Computed values

RPBE gives Ti diffusion along the Rh Σ5(001) twist GB (fcc) (remark: the same calculation in r2SCAN missed its lab check; may depend on the cell's width) a ΔE for moving the solute from its most stable bulk Rh site to the segregation site (negative = downhill) of -0.14 eV.